Computed values

r²SCAN with a full core hole gives an O atom (neighbours Ga at 1.84 Å (which has 4 O), Zn at 1.91 Å (4 O), In at 2.12 Å (5 O)) in amorphous phase of In-Ga-Zn-O with 1:1:2 cation stoichiometry (melt-quench model no. 3, without defects, 1 eV smearing, energy calibration from the experimental ZnO peak position) (remark: such values missed their lab check; a learned potential made the glass) a X-ray absorption onset E_onset at the O K edge (0.25 Mb criterion) of 532.15 eV, a centre of gravity of the oxygen K-edge X-ray absorption spectrum over 528–548 eV of 538.66 eV, an O K-edge XAS peak position (1st of 2 peaks) of 533.7 eV and an O K-edge XAS peak position (peak 2 of 2) of 537.7 eV.
r²SCAN with half a core hole gives an O atom (neighbours Ga at 1.89 Å (which has 5 O), Zn at 2.11 Å (4 O), In at 2.18 Å (6 O), In at 2.20 Å (6 O)) in amorphous InGaZnO4 (a-InGaZnO4) (melt-quench model no. 4, without defects, 1 eV smearing, energy calibration from the experimental ZnO peak position) (remark: such values missed their lab check; a learned potential made the glass) a X-ray absorption onset E_onset at the O K edge (0.25 Mb criterion) of 531.76 eV, a centre of gravity of the oxygen K-edge X-ray absorption spectrum over 528–548 eV of 539.00 eV, an O K-edge XAS peak position (1st of 3 peaks) of 534.1 eV, an O K-edge XAS peak position (peak 2 of 3) of 536.6 eV and an O K-edge photoabsorption peak location (no. 3 of 3) of 539.1 eV.
r²SCAN with half a core hole predicts that the O atom (of those within 4 Å) whose 1s level changes most at an O vacancy (charge 0) in amorphous In-Ga-Zn oxide (In:Ga:Zn = 3:1:2) (remark: such values missed their lab check; a learned potential made the glass; some sites may ionize in a larger cell; some sites include a lasting rearrangement of the glass) has an arithmetic mean of the oxygen K-edge onsets of 14 sites (defined at 0.25 Mb, 1 eV spectral broadening, energy axis calibrated with the measured ZnO peak) of 531.48 eV, a min E_onset of the O K edge (14 sites, σ_abs = 0.25 Mb, broadening 1 eV, aligned to exp. ZnO peak) of 530.61 eV, a highest O K-edge XAS onset energy among 14 sites (at a cross section of 0.25 Mb, broadened by 1 eV, aligned to the experimental ZnO peak) of 532.45 eV, a 1σ spread in the O K-edge onset energy across 14 sites of 0.45 eV, a spectral center of mass of the oxygen K-edge XAS within 528–548 eV, after 1 eV broadening and alignment to the measured ZnO peak, mean over 14 sites of 538.64 eV and a lowest of 14 site-resolved oxygen K-edge absorption centroids (taken from 528 to 548 eV, spectra broadened by 1 eV and calibrated to the experimental ZnO peak) of 538.15 eV.
LAK with a full core hole on r²SCAN geometries predicts that an O atom (neighbours Ga at 1.87 Å (which has 5 O), Zn at 1.94 Å (4 O), In at 2.19 Å (6 O)) in amorphous In-Ga-Zn oxide (In:Ga:Zn = 2:2:1) (defect-free, quenched sample 4, 1 eV broadening, energy scale calibrated to ZnO's measured peak) (remark: such values missed their lab check; a learned potential made the glass) has a X-ray absorption onset E_onset at the O K edge (0.25 Mb criterion) of 531.49 eV, a centre of gravity of the oxygen K-edge X-ray absorption spectrum over 528–548 eV of 538.29 eV, an O K-edge XAS peak position (1st of 2 peaks) of 534.3 eV and an O K-edge XAS peak position (peak 2 of 2) of 538.9 eV.
r²SCAN with a full core hole predicts that an O atom (neighbours Ga at 1.96 Å (which has 5 O), Zn at 1.97 Å (4 O), Zn at 1.98 Å (5 O), Zn at 2.06 Å (4 O); 3.55 Å from the defect) at an O vacancy (charge 0; the missing O was bonded to 1 In, 1 Ga and 2 Zn; nearest metals Ga at 1.4 Å, Zn at 1.4 Å, In at 2.5 Å, Zn at 2.7 Å and Zn at 3.4 Å) in amorphous phase of In-Ga-Zn-O with 1:3:2 cation stoichiometry (1 eV broadening applied, energy calibrant: measured ZnO peak) (remark: such values missed their lab check; a learned potential made the glass) has a X-ray absorption onset E_onset at the O K edge (0.25 Mb criterion) of 532.19 eV, a centre of gravity of the oxygen K-edge X-ray absorption spectrum over 528–548 eV of 538.96 eV, an O K-edge XAS peak position (1st of 2 peaks) of 534.4 eV and an O K-edge XAS peak position (peak 2 of 2) of 540.3 eV.
r²SCAN with half a core hole predicts that an O atom (neighbours Ga at 1.90 Å (which has 4 O), Zn at 1.94 Å (4 O), Zn at 1.98 Å (3 O), Zn at 2.05 Å (3 O); 3.17 Å from the defect) at an O vacancy (charge 0; the missing O was bonded to 4 Zn; nearest metals Zn at 1.5 Å, Zn at 1.8 Å, Zn at 1.9 Å, Zn at 3.2 Å and Zn at 3.3 Å) in amorphous phase of In-Ga-Zn-O with 1:1:4 cation stoichiometry (1 eV broadening applied, energy calibrant: measured ZnO peak) (remark: such values missed their lab check; a learned potential made the glass) has a X-ray absorption onset E_onset at the O K edge (0.25 Mb criterion) of 532.42 eV, a centre of gravity of the oxygen K-edge X-ray absorption spectrum over 528–548 eV of 539.05 eV, an O K-edge XAS peak position (1st of 4 peaks) of 534.3 eV, an O K-edge XAS peak position (peak 2 of 4) of 536.3 eV, an O K-edge photoabsorption peak location (no. 3 of 4) of 539.0 eV and a photon energy of the 4th of 4 absorption maxima at the oxygen K edge of 544.5 eV.
LAK with a full core hole on r²SCAN geometries gives an O atom (neighbours In at 2.11 Å (which has 5 O), In at 2.23 Å (4 O), In at 2.25 Å (5 O), In at 2.34 Å (5 O); 2.09 Å from the defect) at an O vacancy (charge +2; the missing O was bonded to 4 In; nearest metals In at 2.1 Å, In at 2.3 Å, In at 2.7 Å, In at 2.9 Å and In at 3.2 Å) in amorphous phase of In-Ga-Zn-O with 10:1:1 cation stoichiometry (1 eV broadening applied, energy calibrant: measured ZnO peak) (remark: such values missed their lab check; a learned potential made the glass) a X-ray absorption onset E_onset at the O K edge (0.25 Mb criterion) of 531.28 eV, a centre of gravity of the oxygen K-edge X-ray absorption spectrum over 528–548 eV of 538.19 eV, an O K-edge XAS peak position (1st of 4 peaks) of 532.7 eV, an O K-edge XAS peak position (peak 2 of 4) of 536.0 eV, an O K-edge photoabsorption peak location (no. 3 of 4) of 538.0 eV and a photon energy of the 4th of 4 absorption maxima at the oxygen K edge of 541.9 eV.
LAK with a full core hole on r²SCAN geometries gives the mean spectrum of 8 random O atoms in amorphous Ga2O3 (a-Ga2O3) (melt-quench model no. 4, without defects, 1 eV smearing, energy calibration from the experimental ZnO peak position) (remark: such values missed their lab check; a learned potential made the glass) a X-ray absorption onset E_onset at the O K edge (0.25 Mb criterion) of 532.67 eV, a centre of gravity of the oxygen K-edge X-ray absorption spectrum over 528–548 eV of 538.90 eV, an O K-edge XAS peak position (1st of 2 peaks) of 534.4 eV and an O K-edge XAS peak position (peak 2 of 2) of 539.3 eV.
r²SCAN with half a core hole predicts that an O atom (neighbours In at 2.09 Å (which has 5 O), In at 2.09 Å (6 O), In at 2.11 Å (5 O)) in amorphous In2O3 (a-In2O3) (melt-quench model no. 1, without defects, 1 eV smearing, energy calibration from the experimental ZnO peak position) (remark: such values missed their lab check; a learned potential made the glass) has a X-ray absorption onset E_onset at the O K edge (0.25 Mb criterion) of 530.87 eV, a centre of gravity of the oxygen K-edge X-ray absorption spectrum over 528–548 eV of 538.41 eV, an O K-edge XAS peak position (1st of 3 peaks) of 533.3 eV, an O K-edge XAS peak position (peak 2 of 3) of 538.0 eV and an O K-edge photoabsorption peak location (no. 3 of 3) of 539.8 eV.
r²SCAN with half a core hole gives an O atom (neighbours Ga at 1.83 Å (which has 4 O), Zn at 2.05 Å (4 O), Zn at 2.08 Å (5 O), In at 2.25 Å (6 O)) in amorphous phase of In-Ga-Zn-O with 5:1:6 cation stoichiometry (melt-quench model no. 2, without defects, 1 eV smearing, energy calibration from the experimental ZnO peak position) (remark: such values missed their lab check; a learned potential made the glass) a X-ray absorption onset E_onset at the O K edge (0.25 Mb criterion) of 532.40 eV, a centre of gravity of the oxygen K-edge X-ray absorption spectrum over 528–548 eV of 538.78 eV, an O K-edge XAS peak position (1st of 2 peaks) of 535.2 eV and an O K-edge XAS peak position (peak 2 of 2) of 537.7 eV.
r²SCAN with half a core hole predicts that a random O atom in amorphous phase of In-Ga-Zn-O with 2:1:1 cation stoichiometry (defectless) (remark: such values missed their lab check; a learned potential made the glass) has an arithmetic mean of the oxygen K-edge onsets of 32 sites (defined at 0.25 Mb, 1 eV spectral broadening, energy axis calibrated with the measured ZnO peak) of 531.58 eV, a min E_onset of the O K edge (32 sites, σ_abs = 0.25 Mb, broadening 1 eV, aligned to exp. ZnO peak) of 530.72 eV, a highest O K-edge XAS onset energy among 32 sites (at a cross section of 0.25 Mb, broadened by 1 eV, aligned to the experimental ZnO peak) of 532.59 eV, a 1σ spread in the O K-edge onset energy across 32 sites of 0.45 eV, an O K-edge absorption onset averaged over the 4 sites bonded to 2 In and 1 Ga (0.25 Mb threshold, 1 eV broadening, calibrated to the measured ZnO peak) of 531.66 eV and a mean O K-edge NEXAFS onset of the 4 sites having 2 In, 1 Ga and 1 Zn as bonded neighbours (threshold of 0.25 Mb, spectra broadened by 1 eV and calibrated to the experimental peak of ZnO) of 531.74 eV.
r²SCAN with half a core hole predicts that the mean spectrum of 8 random O atoms in amorphous phase of In-Ga-Zn-O with 5:1:3 cation stoichiometry (melt-quench model no. 2, without defects, 1 eV smearing, energy calibration from the experimental ZnO peak position) (remark: such values missed their lab check; a learned potential made the glass) has a X-ray absorption onset E_onset at the O K edge (0.25 Mb criterion) of 531.61 eV, a centre of gravity of the oxygen K-edge X-ray absorption spectrum over 528–548 eV of 538.60 eV and an energy of the sole O K-edge XANES peak of 537.1 eV.
r²SCAN with a full core hole gives an O atom (of a hydroxyl; neighbours Ga at 1.89 Å (which has 4 O), Zn at 2.06 Å (4 O); H at 0.965 Å; 0.97 Å from the defect) at interstitial H (charge +1; as a hydroxyl; nearest metals Ga at 2.4 Å, Zn at 2.6 Å, Zn at 2.7 Å, Zn at 2.8 Å and Ga at 3.2 Å) in amorphous In-Ga-Zn oxide (In:Ga:Zn = 1:3:6) (1 eV broadening, energy scale calibrated to ZnO's measured peak) (remark: such values missed their lab check; a learned potential made the glass) a X-ray absorption onset E_onset at the O K edge (0.25 Mb criterion) of 533.11 eV, a centre of gravity of the oxygen K-edge X-ray absorption spectrum over 528–548 eV of 539.36 eV, an O K-edge XAS peak position (1st of 4 peaks) of 535.3 eV, an O K-edge XAS peak position (peak 2 of 4) of 538.3 eV, an O K-edge photoabsorption peak location (no. 3 of 4) of 542.1 eV and a photon energy of the 4th of 4 absorption maxima at the oxygen K edge of 546.2 eV.
r²SCAN with half a core hole gives the mean spectrum of 8 random O atoms in In-Ga-O in the amorphous phase (In:Ga at. ratio 1:1) (melt-quench model no. 2, without defects, 1 eV smearing, energy calibration from the experimental ZnO peak position) (remark: such values missed their lab check; a learned potential made the glass) a X-ray absorption onset E_onset at the O K edge (0.25 Mb criterion) of 531.89 eV, a centre of gravity of the oxygen K-edge X-ray absorption spectrum over 528–548 eV of 538.80 eV, an O K-edge XAS peak position (1st of 2 peaks) of 535.2 eV and an O K-edge XAS peak position (peak 2 of 2) of 538.2 eV.
r²SCAN with half a core hole gives an O atom (of a hydroxyl; neighbours In at 2.08 Å (which has 5 O), In at 2.19 Å (6 O); H at 0.970 Å; 0.97 Å from the defect) at interstitial H (charge +1; as a hydroxyl; nearest metals In at 2.6 Å, In at 2.6 Å, Ga at 2.8 Å, In at 2.8 Å and In at 3.2 Å) in In-Ga-O in the amorphous phase (In:Ga at. ratio 3:1) (1 eV broadening applied, energy calibrant: measured ZnO peak) (remark: such values missed their lab check; a learned potential made the glass; includes a lasting rearrangement of the glass) a X-ray absorption onset E_onset at the O K edge (0.25 Mb criterion) of 533.40 eV, a centre of gravity of the oxygen K-edge X-ray absorption spectrum over 528–548 eV of 539.64 eV, an O K-edge XAS peak position (1st of 3 peaks) of 536.2 eV, an O K-edge XAS peak position (peak 2 of 3) of 538.6 eV and an O K-edge photoabsorption peak location (no. 3 of 3) of 544.0 eV.
LAK with a full core hole on r²SCAN geometries gives an O atom (neighbours Ga at 1.83 Å (which has 4 O), Ga at 1.86 Å (5 O), Zn at 2.11 Å (5 O); 3.39 Å from the defect) at an O vacancy (charge 0; the missing O was bonded to 2 In and 2 Zn; nearest metals In at 2.0 Å, In at 2.2 Å, Zn at 2.6 Å, Zn at 3.1 Å and In at 3.7 Å) in amorphous phase of In-Ga-Zn-O with 2:1:2 cation stoichiometry (1 eV broadening applied, energy calibrant: measured ZnO peak) (remark: such values missed their lab check; a learned potential made the glass; it may ionize in a larger cell) a X-ray absorption onset E_onset at the O K edge (0.25 Mb criterion) of 532.43 eV, a centre of gravity of the oxygen K-edge X-ray absorption spectrum over 528–548 eV of 538.47 eV, an O K-edge XAS peak position (1st of 2 peaks) of 534.7 eV and an O K-edge XAS peak position (peak 2 of 2) of 537.5 eV.